a 3-layer stack of WSe2 in AbA CaC AcA stacking, sites lettered from the bottom, anions in capitals / rev-vdW-DF2 (remark: not checked against measurements) / a (fixed at the monolayer value): 3.299 angstrom / binding energy per pair of adjacent layers: 22.71 meV/Å^2 / electrostatic potential offset between vacuum plateaus (top minus bottom): 53.4 mV / vertical 2D polarization (up is positive): 0.473 pC/m
a parallel bilayer of HfSe2 on GaSe sliding from AbbA BcA to AbbA CaB stacking, sites lettered from the bottom, anions in capitals, strained to a common lattice / optB86b-vdW (remark: not checked against measurements) / lattice const.: 3.751 angstrom / change in the vacuum-to-vacuum electric potential difference, top minus bottom: 97.7 mV / switchable out-of-plane polarization P_2D (half the absolute change in dipole per area): 0.432 pC/m
5-layer stack of WS2 in AbA BcB AbA BaB CbC stacking, sites lettered from the bottom, anions in capitals / rev-vdW-DF2 (remark: not checked against measurements) / a (fixed at the monolayer value): 3.170 angstrom / binding energy per pair of adjacent layers: 22.63 meV/Å^2 / electrostatic potential offset between vacuum plateaus (top minus bottom): 61.2 mV / vertical 2D polarization (up is positive): 0.542 pC/m
5-layer MoS₂ slab with the stacking sequence AbA BcB AbA BcB AbA, sites lettered from the bottom, anions in capitals / DFT (LDA) (remark: not checked against measurements) / a (fixed at the monolayer value): 3.120 angstrom / electrostatic potential offset between vacuum plateaus (top minus bottom): 0.0 mV / vertical 2D polarization (up is positive): 0.000 pC/m
4-layer stack of InSe in AbbA BccB CbbC BaaB stacking, sites lettered from the bottom, anions in capitals / r2SCAN+rVV10 / a (fixed at the monolayer value): 4.005 angstrom
bilayer of H-WSTe (Te-W-S from the bottom) on WSe2 sliding from AbA BaB to AbA CbC stacking, sites lettered from the bottom, anions in capitals, strained to a common lattice / r2SCAN+rVV10 (remark: not checked against measurements) / lattice const.: 3.326 angstrom / ε_biax(WSe₂ layer): 0.68 % / biaxial strain of the H-WSTe (Te-W-S from the bottom) layer: -0.72 % / magnitude of the electrostatic potential step across a lone H-WSTe layer on this lattice: 1.475 V / change in the vacuum-to-vacuum electric potential difference, top minus bottom: 21.9 mV / switchable out-of-plane polarization P_2D (half the absolute change in dipole per area): 0.097 pC/m
3-layer stack of WSi2N4 in AbBcBbA BaAcAaB AbBcBbA stacking, sites lettered from the bottom, anions in capitals / rev-vdW-DF2 (remark: not checked against measurements) / a (fixed at the monolayer value): 2.909 angstrom / binding energy per pair of adjacent layers: 26.15 meV/Å^2 / electrostatic potential offset between vacuum plateaus (top minus bottom): 0.0 mV / vertical 2D polarization (up is positive): 0.000 pC/m
trilayer with MoS₂ as the bottom and middle layers, WS₂ as the top layer and AbA CaC AcA stacking order, sites lettered from the bottom, anions in capitals, strained to a common lattice / rev-vdW-DF2 (remark: not checked against measurements) / lattice const.: 3.166 angstrom / binding energy per pair of adjacent layers: 22.71 meV/Å^2 / electrostatic potential offset between vacuum plateaus (top minus bottom): 98.5 mV / vertical 2D polarization (up is positive): 0.872 pC/m
bilayer of α-In2Se3 (fourfold side down) sliding from AbBcA BaAcB to AbBcA CbBaC stacking, sites lettered from the bottom, anions in capitals / r2SCAN+rVV10 (remark: a layer's own planes slip at some shifts, so it may keep its form only by symmetry) / a (fixed at the monolayer value): 4.028 angstrom
a parallel bilayer of GaS sliding from AbbA BccB to AbbA CaaC stacking, sites lettered from the bottom, anions in capitals / optB86b-vdW (remark: not checked against measurements) / a (fixed at the monolayer value): 3.592 angstrom / change in the vacuum-to-vacuum electric potential difference, top minus bottom: 32.4 mV / switchable out-of-plane polarization P_2D (half the absolute change in dipole per area): 0.143 pC/m / 2D stiffness coefficient C11 of a single layer: 86.4 N/m / 2D stiffness coefficient C12 of a single layer: 20.1 N/m
2L BN (parallel stacking, Ab Bc → Ab Ca sliding), under a vertical pressure of 1 GPa, sites lettered from the bottom, anions in capitals / optB86b-vdW (remark: not checked against measurements) / a (fixed at the monolayer value): 2.510 angstrom / change in the vacuum-to-vacuum electric potential difference, top minus bottom: -341.5 mV / switchable out-of-plane polarization P_2D (half the absolute change in dipole per area): 1.512 pC/m / 2D stiffness coefficient C11 of a single layer: 289.3 N/m / 2D stiffness coefficient C12 of a single layer: 63.8 N/m
single-layer GaSe topped by a parallel ZrSe₂ monolayer that slides to take the stacking sequence from AbbA BcA to AbbA CaB, sites lettered from the bottom, anions in capitals, strained to a common lattice / rev-vdW-DF2 (remark: not checked against measurements) / lattice const.: 3.776 angstrom / change in the vacuum-to-vacuum electric potential difference, top minus bottom: 116.6 mV / switchable out-of-plane polarization P_2D (half the absolute change in dipole per area): 0.516 pC/m
bilayer of WSSe (S-W-Se from the bottom) on MoSSe (S-Mo-Se from the bottom) sliding from AbA BaB to AbA CbC stacking, sites lettered from the bottom, anions in capitals, strained to a common lattice / r2SCAN+rVV10 (remark: not checked against measurements) / lattice const.: 3.236 angstrom / biaxial strain of the MoSSe (S-Mo-Se from the bottom) layer: 0.02 % / magnitude of the electrostatic potential step across a lone MoSSe layer on this lattice: 0.741 V / biaxial strain of the WSSe (S-W-Se from the bottom) layer: -0.02 % / magnitude of the electrostatic potential step across a lone WSSe layer on this lattice: 0.716 V / change in the vacuum-to-vacuum electric potential difference, top minus bottom: -15.9 mV
bilayer of WSSe (Se-W-S from the bottom) on WSSe (S-W-Se from the bottom) sliding from AbA BaB to AbA CbC stacking, sites lettered from the bottom, anions in capitals / optB86b-vdW (remark: not checked against measurements) / a (fixed at the monolayer value): 3.232 angstrom
2L H-MoTe₂ (parallel, AbA BcB → AbA CaC sliding), at -2% biaxial strain, sites lettered from the bottom, anions in capitals / r2SCAN+rVV10 (remark: not checked against measurements) / lattice constant (fixed at the monolayer value under this strain): 3.465 angstrom / change in the vacuum-to-vacuum electric potential difference, top minus bottom: 83.7 mV / switchable out-of-plane polarization P_2D (half the absolute change in dipole per area): 0.371 pC/m / binding energy between the layers: 21.49 meV/Å^2 / interlayer sliding barrier: 16.48 meV per unit cell / barrier height per unit area along the sliding path: 1.585 meV/Å^2
an antiparallel bilayer of SnSe2 sliding from AbC AcB to AbC BaC stacking, sites lettered from the bottom, anions in capitals / optB86b-vdW (remark: not checked against measurements) / a (fixed at the monolayer value): 3.831 angstrom / change in the vacuum-to-vacuum electric potential difference, top minus bottom: -60.0 mV / switchable out-of-plane polarization P_2D (half the absolute change in dipole per area): 0.266 pC/m / 2D stiffness coefficient C11 of a single layer: 62.9 N/m / 2D stiffness coefficient C12 of a single layer: 15.0 N/m
antiparallel bilayer of SnSe2 on GaSe sliding from AbbA BaC to AbbA CbA stacking, sites lettered from the bottom, anions in capitals, strained to a common lattice / DFT (LDA) (remark: not checked against measurements) / lattice const.: 3.736 angstrom / change in the vacuum-to-vacuum electric potential difference, top minus bottom: 16.6 mV / switchable out-of-plane polarization P_2D (half the absolute change in dipole per area): 0.073 pC/m / sliding barrier (out of AbbA CbA stacking): 23.14 meV per unit cell / sliding barrier per area (out of AbbA CbA stacking): 1.914 meV/Å² / sliding barrier (out of AbbA BaC stacking): 13.66 meV per unit cell
an antiparallel bilayer of GaSe-type AlTe on InSe sliding from AbbA BaaB to AbbA CbbC stacking, sites lettered from the bottom, anions in capitals, strained to a common lattice / optB86b-vdW (remark: not checked against measurements) / lattice const.: 4.053 angstrom / change in the vacuum-to-vacuum electric potential difference, top minus bottom: 21.2 mV / switchable out-of-plane polarization P_2D (half the absolute change in dipole per area): 0.094 pC/m
monolayer CuInP₂S₆ in the CuInP₂S₆-type structure, relaxed from a polar start, dipole pointing up / DFT (r2SCAN) (remark: not checked against measurements; another form is lower than the polar one) / lattice const.: 6.114 angstrom / out-of-plane distance Δz between the two surface atomic planes: 3.36 angstrom / vertical 2D polarization (up is positive): 4.470 pC/m / electrostatic potential step ΔV (upper minus lower vacuum): 0.505 V
single-layer In₂S₃ with an α-In₂Se₃-type structure, at -1% biaxial strain, relaxed from a polar start, fourfold metal below and sixfold above / DFT (LDA) (remark: not checked against measurements; another form is lower than the polar one) / lattice const.: 3.787 angstrom / out-of-plane distance Δz between the two surface atomic planes: 6.37 angstrom / height of the middle anion above the metals' mean: 0.383 Å / vertical 2D polarization (up is positive): -13.67 pC/m / electrostatic potential step ΔV (upper minus lower vacuum): -1.544 V / mean in-plane 2D stress (positive if tensile): -1.20 N/m
stack of two antiparallel SnS₂ monolayers slipping from the AbC AcB to the AbC BaC stacking sequence, at +2% biaxial strain, sites lettered from the bottom, anions in capitals / optB86b-vdW (remark: not checked against measurements) / lattice constant (fixed at the monolayer value under this strain): 3.743 angstrom / change in the vacuum-to-vacuum electric potential difference, top minus bottom: -50.2 mV / switchable out-of-plane polarization P_2D (half the absolute change in dipole per area): 0.222 pC/m / 2D stiffness coefficient C11 of a single layer: 62.4 N/m / 2D stiffness coefficient C12 of a single layer: 13.7 N/m
parallel SnS₂-on-HfS₂ heterobilayer sliding from the AbC AbC to the AbC BcA configuration, sites lettered from the bottom, anions in capitals, strained to a common lattice / rev-vdW-DF2 (remark: not checked against measurements) / lattice const.: 3.645 angstrom / change in the vacuum-to-vacuum electric potential difference, top minus bottom: -24.4 mV / switchable out-of-plane polarization P_2D (half the absolute change in dipole per area): 0.108 pC/m
bilayer of α-In2Se3-type Ga2S3 (fourfold side down) on α-In2Se3-type Ga2S3 (fourfold side up) sliding from AcBbA BaAcB to AcBbA CbBaC stacking, sites lettered from the bottom, anions in capitals / optB86b-vdW (remark: not checked against measurements) / a (fixed at the monolayer value): 3.610 angstrom
a 5-layer stack of GaSe in AbbA BccB CaaC AbbA BccB stacking, sites lettered from the bottom, anions in capitals / rev-vdW-DF2 (remark: not checked against measurements) / a (fixed at the monolayer value): 3.783 angstrom / binding energy per pair of adjacent layers: 15.66 meV/Å^2 / electrostatic potential offset between vacuum plateaus (top minus bottom): -93.8 mV / vertical 2D polarization (up is positive): -0.831 pC/m
a 4-layer stack of MoSe2 in AbA BcB CbC BaB stacking, sites lettered from the bottom, anions in capitals / DFT (LDA) (remark: not checked against measurements) / a (fixed at the monolayer value): 3.244 angstrom / electrostatic potential offset between vacuum plateaus (top minus bottom): -138.6 mV / vertical 2D polarization (up is positive): -1.227 pC/m
stack of α-In2Se3-type Ga2Se3 (fourfold side down), α-In2Se3-type Ga2Se3 (fourfold side down) and α-In2Se3-type Ga2Se3 (fourfold side up) (bottom to top) in AbBcA BcCaB CbAaC stacking, sites lettered from the bottom, anions in capitals / DFT (LDA) (remark: not checked against measurements) / a (fixed at the monolayer value): 3.736 angstrom
stack of MoSe2, WSe2 and WSe2 (bottom to top) in AbA BcB AbA stacking, sites lettered from the bottom, anions in capitals, strained to a common lattice / DFT (LDA) (remark: not checked against measurements) / lattice const.: 3.250 angstrom / electrostatic potential offset between vacuum plateaus (top minus bottom): 43.7 mV / vertical 2D polarization (up is positive): 0.387 pC/m
stack of two antiparallel ZrSe₂ monolayers slipping from the AbC AcB to the AbC BaC stacking sequence, at -2% biaxial strain, sites lettered from the bottom, anions in capitals / r2SCAN+rVV10 (remark: not checked against measurements) / lattice constant (fixed at the monolayer value under this strain): 3.716 angstrom / change in the vacuum-to-vacuum electric potential difference, top minus bottom: -155.8 mV / switchable out-of-plane polarization P_2D (half the absolute change in dipole per area): 0.690 pC/m / binding energy between the layers: 17.38 meV/Å^2 / interlayer sliding barrier: 12.59 meV per unit cell / barrier height per unit area along the sliding path: 1.053 meV/Å^2
3-layer stack of MoSi2N4 in AbBcBbA CaAbAaC AcCbCcA stacking, sites lettered from the bottom, anions in capitals / r2SCAN+rVV10 / a (fixed at the monolayer value): 2.891 angstrom